Computed values

S substitution for Cu at the (112)[1-10] symmetric tilt GB in CuAl2 (θ phase), solute coverage of one atom per 0.83 nm² | r2SCAN meta-GGA (remark: not checked against measurements; the solute relaxes over 1 Å off that site) | segregation energy from a substitutional site in bulk CuAl2 (negative if bound) (most stable site) -0.99 eV
baddeleyite-type hafnium oxide, In_Hf-V_O associate, charge +2, spin 1/2, on the O site with 3 Hf at a mean 2.08 Å, about C1 symmetry, nucleus: In with 6 O at 2.09 to 2.22 Å, part of the defect, 2.2 Å from the atom with the most spin | PBEsol on HSE06 geometries | net spin on the atom (in its Voronoi cell) -0.003 electrons
a free-standing (110) film of 10 cation layers cut from rock salt (Fm-3m) MgO, 2×2 cell, with 2 HF taken up on each face per 50 Å² cell | LDA on r²SCAN+rVV10 geometries (remark: not checked against measurements) | surface energy (mean of both faces, relative to the crystal and free HF at 0 K) 0.39 J/m2 | energy relative to the bulk rock salt (Fm-3m) phase and free HF at 0 K 60.4 meV per cation | energy change from the bare film (per HF taken up, negative if favorable) -3.342 eV
pristine Co(0001) surface, etch step Cl2(g) → 2 Cl (each on 3 Co) (Cl2 breaking its Cl-Cl bond), 0.84 nm² supercell | r²SCAN+rVV10 (remark: not checked against measurements; no saddle was found) | activation barrier (from the start of the path) 0.00 eV
wurtzite aluminum nitride, point defect Si_Al, +1 charge state, 1 × 10²⁰ defects per cm³, excluding scattering by free carriers, isotropic average | PBEsol (partly with r²SCAN force constants) + T-matrix and Boltzmann transport (remark: the same calculation in r2SCAN missed its lab check on dopants that give free carriers) | lattice thermal conductivity at 300 K (with only the defect's mass change) 312 W/(m K)
reaction Ni(dmap)2* → Ni(CH3N(CH2)CH2CH(CH3)O)(dmap)* + H* on Ni(111), dmap: 1-dimethylamino-2-propoxide | harmonic transition-state theory on r²SCAN+rVV10//rev-vdW-DF2 (remark: the same calculation in rev-vdW-DF2 missed its lab check on barriers; its magnetic state may differ from rev-vdW-DF2's) | log10 of the backward rate constant in s⁻¹ (300 °C, per site at unit coverages) 1.6
amorphous-phase In2O3, O atom (neighbours In at 2.12 Å (which has 5 O), In at 2.15 Å (6 O), In at 2.19 Å (5 O), In at 2.20 Å (5 O)), pristine, quenched model 4 | LAK ΔSCF on r²SCAN geometries (remark: not checked against measurements; a learned potential made the glass) | core-level O 1s binding-energy shift (relative to its element's mean in the defect-free film) 0.51 eV
aqueous-phase Ge-O bond-breaking reaction between the HF2⁻ anion and GeH3-OH, 3 additional explicit water molecules, 1 M etchant, associative mechanism | ωB97M-V/SMD//B3LYP-D4 (remark: this method missed its lab check; no saddle was found, so a constrained structure stands in for it) | Gibbs energy of the first transition state relative to the separated reactants (Ge-F forms and H transfer, 25 °C) 55.9 kJ/mol | Gibbs energy of the second transition state relative to the separated reactants (Ge-O breaks, 25 °C) 27.8 kJ/mol
gas-phase dissociation CuCl(C2Me2)⁻ → CuCl⁻ + MeC≡CMe, C2Me2: 2-butyne | ωB97M-V//ωB97X-D3(BJ) (remark: not checked against measurements) | dissociation energy at 0 K 0.86 eV
gas-phase reaction YCl3(CO) → YCl3 + CO | ωB97M-V//PBE0-D3(BJ) (remark: not checked against measurements) | bond dissociation enthalpy at 298 K 55.9 kJ/mol | Gibbs energy of reaction at 298 K and 1 bar 18 kJ/mol | Gibbs energy of reaction at 500 K and 1 bar -9 kJ/mol | Gibbs energy of reaction at 700 K and 1 bar -36 kJ/mol
diamond cubic silicon, point defect Re_i, charge -1, spin 1, about Td symmetry, nucleus: Si with 4 Si at 2.35 to 2.36 Å, 4.49 Å from the atom with the most spin, mean of 12 alike | PBEsol on HSE06 geometries (remark: sensitive to the k-mesh) | net spin on the atom (in its Voronoi cell) 0.013 electrons
Sc-substituted AlN in the layered hexagonal phase, kept flat, with Sc at 41.7% cation-site occupancy, on a wurtzite-phase (0001) template at 0% epitaxial strain, single quasirandom Al28Sc20N48 supercell | r²SCAN+rVV10 (remark: not checked against measurements) | energy relative to the wurtzite film 169.6 meV per formula unit